DFT results

Calculations on Zn2GaTaN4 (Pbca) with DFT-r2SCAN yield a shear modulus of 67 GPa and a Young's modulus of 178 GPa.
With DFT-r2SCAN, we obtain for tetragonal Mn<sub>3</sub>LiSb<sub>2</sub> (P4/nmm, tetragonal) a shear modulus of 26 GPa and a Young's modulus of 66 GPa.
Calculations on Mg8V15O29(BO3) (P1) with r2SCAN+U yield a shear modulus of 66 GPa and a Young's modulus of 175 GPa.
With DFT-r2SCAN, we obtain for La2GeS (I41/amd) a shear modulus of 41 GPa and a Young's modulus of 101 GPa.